compound & case & functional & remark & stable charge with the Fermi level at the VBM of GaN [e] & stable charge with the Fermi level at the CBM of GaN [e] \\
\hline
oxygen vacancy (V_O) in the vicinity of the SiO$_{2}$/GaN(1-100) interface & site in the amorphous SiO$_{2}$ film, 3.9 Å off interface 1, CN = 2 (Si) & hybrid DFT (HSE06) & one site in one model; shallow levels aren't counted & 2 & 0.00 \\
nitrogen vacancy (V_N) in the vicinity of the Si$_{3}$N$_{4}$/GaN(1-100) interface & site in the amorphous Si$_{3}$N$_{4}$ film, 1.3 Å off interface 2, CN = 3 (Si) & hybrid DFT (HSE06) & one site in one model; shallow levels aren't counted; the defect moves or rebonds away from this site & 3 & 1 \\
O interstitial near the HfO$_{2}$/GaN(0001) interface & 0.3 Å into the GaN from interface 1, the Ga face, (0001), of GaN against HfO2, bonded to 1 Ga + 1 N at charge 0, bonded to 1 Ga + 2 Hf at charge -2 & HISS & one site in one model; shallow levels aren't counted; the defect moves or rebonds away from this site; its depth differs with its charge & 0.00 & -2 \\
Ga dangling bond (backed by three N) with added SH near the interface of Al2SiO5 on GaN(0001) & d = 0.8 Å into GaN, interface 1: Ga-polar GaN(0001)/Al$_{2}$SiO$_{5}$ & hybrid DFT (HSE06) & one site in one model; shallow levels aren't counted; a lower structure may be missing; the passivant also bonds to other atoms; a nearby site is lower; a lower state of another sort isn't counted; includes a wider rearrangement of the stack; its depth differs with its charge & 2 & 0.00 \\
O interstitial near the Al$_{2}$O$_{3}$/GaN(0001) interface & 5.9 Å into the GaN from interface 1, the Ga face, (0001), of GaN against Al2O3, bonded to 4 Ga at charge +2, bonded to 3 Ga + 1 N at charge 0 & HISS & one site in one model; shallow levels aren't counted; includes a wider rearrangement of the stack; the defect moves or rebonds away from this site & 2 & 0.00 \\
vacant Ga site near the interface of pseudomorphic Al$_{0.25}$Ga$_{0.75}$N on GaN(0001) & depth 4.2 Å in Al$_{0.25}$Ga$_{0.75}$N from interface 1, GaN Ga-face (0001) contacting Al$_{0.25}$Ga$_{0.75}$N, bonded to 4 N & HISS & one site in one model; shallow levels aren't counted; the defect moves or rebonds away from this site; a broken-symmetry spin state & 4 & -3 \\